When a v(P)-H(i) pair in 3C-GaP (charge -1, spin 1/2, about Cs symmetry, nucleus: P with 4 Ga at 2.35 to 2.39 Å, 2.39 Å from the atom with the most spin, mean of 2 alike) is calculated with r2SCAN on HSE06 geometries (remark: the isotropic part lacks core polarization), the isotropic ³¹P hyperfine coupling a is 107 MHz and the axial ³¹P hyperfine coupling b (A∥ = a + 2b) is 14.0 MHz.